Calculated properties

hexagonal CaAgSn (P-6m2, no. 187) by r²SCAN -> bulk modulus 53 GPa
Zn2V4O9 (C2/c) by r²SCAN+U -> bulk modulus 99 GPa